{"compound": "orthorhombic MgCuAl", "space_group": "Imma", "method": "PET-OMAD-S (machine-learned potential)", "average volume per atom [A^3/atom]": 15.5}
{"compound": "rhombohedral Ge2S3", "space_group": "R-3", "system": "uniaxial strain ε = +2% along [0001]", "method": "rVV10", "average volume per atom [A^3/atom]": 22.0}
{"compound": "AlSiP", "space_group": "P3m1", "system": "-4.5% uniaxial strain along [0001]", "method": "HSE06", "computed smallest direct gap [eV]": 2.050}
{"compound": "triclinic AlZn2SbSO5", "space_group": "P1", "method": "GGA-PBEsol", "K0 [GPa]": 127}
{"compound": "orthorhombic Ag2HgSnS2Se2", "space_group": "Fmm2", "system": "under biaxial strain of +1.2% in the (001) plane", "method": "r²SCAN", "remark": "without LO-TO splitting", "top zone-centre optical mode [cm⁻¹]": 311}
{"compound": "orthorhombic Sr3SeTe2", "space_group": "Immm", "method": "GGA-PBEsol", "static dielectric constant κ": 12.1}
{"compound": "orthorhombic BaCu2", "space_group": "Cmmm", "method": "HSE06", "computed bandgap energy [eV]": 0.00}
{"compound": "orthorhombic ScFeO3", "space_group": "Amm2", "method": "BLYP", "remark": "not the ground state; doubtful: it includes the strain energy of another functional's geometry", "E_form [eV atom⁻¹]": -2.57}
{"compound": "orthorhombic HfZr2Co3Ni3Ga3", "space_group": "Imm2", "method": "GGA-PBEsol", "density [g/cc]": 9.481, "mean nearest-neighbor separation [Å]": 2.588, "length of lattice vector a [Å]": 4.239, "length of lattice vector b [Å]": 12.72, "c-axis length [Å]": 5.995, "average distance d_avg from Hf to the 8 nearest atoms [Å]": 2.587}
{"compound": "BaIr2Ni", "space_group": "R3m", "method": "GGA-PBEsol", "K0 [GPa]": 109}
{"compound": "monoclinic Ca4SeSF4", "space_group": "C2/m", "method": "GGA-PBEsol", "average volume per atom [A^3/atom]": 17.5}
{"compound": "MgNbCo2", "space_group": "P4/mmm", "method": "HSEsol", "lowest q = 0 optical phonon frequency ν_opt (minus sign if imaginary) [cm⁻¹]": 174.9}
{"compound": "tetragonal Zr2AlSb3", "space_group": "P-4m2", "method": "GGA-PBEsol", "electron-phonon resistivity at 300 K [μΩ·cm]": 28.4}
{"compound": "tetragonal Ba2Hg", "space_group": "I4/mmm", "method": "r²SCAN", "remark": "without LO-TO splitting", "top zone-centre optical mode [cm⁻¹]": 84}
{"compound": "cubic LiAgIn2", "space_group": "Fm-3m", "method": "WC", "remark": "without LO-TO splitting", "top zone-centre optical mode [cm⁻¹]": 264}
{"compound": "Sc2Br4ICl", "space_group": "Cm", "method": "HSE06+D3", "average volume per atom [A^3/atom]": 32.7}